With transition-state theory on ωB97M-V//r2SCAN+rVV10, we obtain for tetrakis(dimethylamido)zirconium adsorbed on a full inhibitor layer of bis(dimethylamino)dimethylsilane (bound by SiMe2(NMe2)2 + H* → SiC4H12N* + C2H7N; 2.1 per nm²) on amorphous SiO₂ film surface with an areal OH density of 4.1/nm² (1.45 nm² cell) (remark: not checked against measurements; one patch of a glass that a learned potential made; the slab has a lower form; with estimated vibrations) a log10 k_des (k_des in s⁻¹) for desorption of the intact molecule at 150 °C of 10.6 and a log10 k_des (k_des in s⁻¹) for desorption of the intact molecule at 250 °C of 12.3.